Calculated properties

Compound & Space group & Method & Compression modulus [GPa] \\
\hline
Hg2MgSSe2 & P-3m1 & GGA-PBEsol & 73 \\